Crystal & System & Method & Remark & avg. ICOHP (Ga–As back bonds, intact), before modification, surface Ga binding 1 added H [eV] & Average Ga-As back-bond ICOHP after surface modification (unbroken bonds, surface Ga with 1 added H) [eV] \\
\hline
H adsorbed on clean GaAs(110), coverage 8.9 nm⁻² & surface area of 1.35 nm² per cell & r2SCAN+rVV10 & from a provisional projection & -5.45 & -4.84 \\